When a neutral N interstitial (N<sub>i</sub>) in Ti<sub>8</sub>N<sub>4</sub>O [P-4m2, #115] (26-site supercell, all Δμ = 0 relative to the elemental phases) is calculated with PET-OMat-S (machine-learned potential), the energy of formation is -3.65 eV.
When a (001)-oriented surface of TiNb<sub>10</sub> intermetallic [C2/m, #12] (6.2 Å thick film) is calculated with HISS, the E<sub>vac</sub> − E<sub>F</sub> is 3.75 eV.
When Rb<sub>3</sub>KIn<sub>4</sub>Sb<sub>4</sub>H<sub>4</sub> [R3m, #160] is calculated with HSE06, the ΔH<sub>f</sub> is -0.34 eV atom⁻¹.
When Ru<sub>3</sub>RhPt<sub>2</sub> intermetallic [P3m1, #156] is calculated with PBEsol (remark: without LO-TO splitting), the highest optical phonon frequency at Γ is 283 1/cm.
We ran MS1 on a (010)-oriented surface of Mg<sub>2</sub>Pb<sub>2</sub>Se<sub>3</sub>Te [P1, #1] (8.3 Å thick film) and found that its calculated smallest direct gap is 1.685 eV.
We ran r2SCAN+SOC on a neutral P interstitial in TaNbMo5P7 [P3m1] (42-atom cell, from the pure elements) and found that its energy of formation is 4.85 eV.
We ran MACE-MPA-0 (machine-learned potential) on the (11-20) surface of KNaPH [P3m1] (14.9 Å film) and found that its specific surface energy is 0.33 J/m^2.
When bismuth gallium oxide (Bi<sub>3</sub>GaO<sub>6</sub>) [P2<sub>1</sub>/c, #14] is calculated with HSE06 (remark: doubtful), the hole effective mass m<sub>h</sub>* harmonically averaged over directions is 2.070 m_e.
When a (100)-oriented surface of strontium gold nitride (Sr<sub>4</sub>Au<sub>2</sub>N) [I4/mmm, #139] (10.1 Å thick film) is calculated with HSE06 (remark: doubtful: it includes the strain energy of another functional's geometry), the specific surface energy is 0.44 J/m^2.
When the (100) surface of SrMg2PtIn [I4mm] (10.9 Å film) is calculated with PBEsol, the calculated energy band gap is 0.00 eV.
When a (110)-oriented surface of MgSc<sub>2</sub>Hf intermetallic [P4/mmm, #123] (9.0 Å thick film) is calculated with r2SCAN, the E<sub>vac</sub> − E<sub>F</sub> is 3.35 eV.
We ran HSE12 on a Cu dopant on a Mg site (CuMg) (site 2 of 2) in magnesium zinc oxide (Mg<sub>3</sub>Zn<sub>5</sub>O<sub>8</sub>) [Fmm2, #42] (substitution level 1/6) and found that its calculated widest gap in the density of states around E<sub>F</sub> is 3.544 eV, its calculated energy gap between occupied and unoccupied states is 3.544 eV, its net spin magnetisation per cell is 1 μB and its maximum local spin moment is 0.790 μB.
When YAlGeO<sub>5</sub> [Pbam, #55] is calculated with HSE06 (remark: doubtful: it includes the strain energy of another functional's geometry), the ΔH<sub>f</sub> is -2.93 eV atom⁻¹.
We ran PBEsol on neutral Sn on the Te site (SnTe) (site 4 of 4) in zirconium tin telluride (Zr<sub>3</sub>SnTe<sub>8</sub>) [P6<sub>3</sub>mc, #186] (24-site supercell, all Δμ = 0 relative to the elemental phases) and found that its energy of formation is 0.85 eV.
When a (0001)-oriented surface of TaCo<sub>3</sub> intermetallic [P6<sub>3</sub>/mmc, #194] (8.2 Å thick film) is calculated with HSE03, the density of states N(E) averaged over approximately E<sub>F</sub> ± 0.2 eV is 0.230 states/eV per atom, the spin polarization ratio near the Fermi energy is -17.03 % and the maximum local spin moment is 1.586 μB.
When the (110) surface of Ir4Al [I4/m] (8.5 Å film) is calculated with optPBE-vdW, the specific surface energy is 2.83 J/m^2.
When SrMgAu<sub>2</sub>Zn intermetallic [C2, #5] is calculated with PET-MAD-S 1.6 (machine-learned potential), the volume per atom is 22.1 Å^3/atom.
When a (110)-oriented surface of YZrCo<sub>2</sub> intermetallic [P4/mmm, #123] (9.0 Å thick film) is calculated with HSE12s, the density of states N(E) averaged over approximately E<sub>F</sub> ± 0.2 eV is 0.461 states/eV per atom.
When MoCu<sub>2</sub>Ru<sub>2</sub>Ni<sub>3</sub> intermetallic [Pmm2, #25] is calculated with r2SCAN, the ΔH<sub>f</sub> is 0.18 eV atom⁻¹.
We ran PBEsol on an Au dopant on a Pt site (AuPt) (site 2 of 5) in Ti<sub>5</sub>Pt<sub>5</sub>Ge<sub>3</sub>Si<sub>2</sub> [R3m, #160] (x_Au = 6.67%) (remark: doubtful) and found that its net spin magnetisation per cell is 0.995 μB and its maximum local spin moment is 0.166 μB.
We ran PBEsol on CuGePS [R3m] and found that its minimum optical phonon frequency ω<sub>min</sub> at the Γ point (imaginary modes negative) is 71.91 1/cm.
We ran rev-vdW-DF2 on a (10-10)-oriented surface of La<sub>4</sub>AsTe<sub>3</sub> [R-3m, #166] (5.1 Å thick film) and found that its E<sub>vac</sub> − E<sub>F</sub> is 3.26 eV.
When CsRbSn4Br10 [I422] is calculated with N12-SX (remark: doubtful: it includes the strain energy of another functional's geometry), the mixing energy relative to RbSn<sub>2</sub>Br<sub>5</sub> and CsSn<sub>2</sub>Br<sub>5</sub> in the I4/mcm structure is 1.069 meV atom⁻¹.
We ran r2SCAN+rVV10 on an Al dopant on a Sn site (AlSn) in SnGeSe<sub>3</sub> [P-31m, #162] (substitution level 1/6) and found that its substitutional energy is -1.27 eV.
We ran AM05 on an As dopant on a S site (AsS) (site 4 of 7) in cadmium zinc sulfide (Cd<sub>4</sub>Zn<sub>3</sub>S<sub>7</sub>) [Imm2, #44] (substitution level 1/14) (remark: doubtful: it includes the strain energy of another functional's geometry) and found that its substitutional energy is 2.42 eV.
We ran HSE06 on vanadium phosphide (V<sub>3</sub>P) [I-4, #82] and found that its density of states N(E) averaged over approximately E<sub>F</sub> ± 0.4 eV is 0.505 states/eV per atom.
We ran vdW-DF-C09 on TiSi<sub>7</sub>C<sub>8</sub> [Cm, #8] and found that its calculated widest gap in the density of states around E<sub>F</sub> is 1.560 eV and its calculated energy gap between occupied and unoccupied states is 1.560 eV.
We ran MACE-MPA-0 (machine-learned potential) on palladium gold antimonide (PdAuSb<sub>2</sub>) [P-3m1, #164] (remark: without LO-TO splitting) and found that its highest optical phonon frequency at Γ is 150 1/cm.
When IrSnSe [P21/c] is calculated with HSE06, the calculated widest gap in the density of states around E<sub>F</sub> is 0.917 eV and the calculated energy gap between occupied and unoccupied states is 0.917 eV.
We ran AM05 on a Sn dopant on a Cu site (SnCu) (site 3 of 3) in η2-AlCu (substitution level 1/15) (remark: doubtful: it includes the strain energy of another functional's geometry) and found that its substitutional energy is 2.60 eV.
When a Ge dopant on a Cu site (GeCu) in chalcopyrite CuBS<sub>2</sub> (substitution level 1/8) is calculated with SOGGA11, the substitutional energy is 3.35 eV.
We ran HISS on Ni3N [P6322] and found that its density of states N(E) averaged over approximately E<sub>F</sub> ± 0.4 eV is 0.349 states/eV per atom.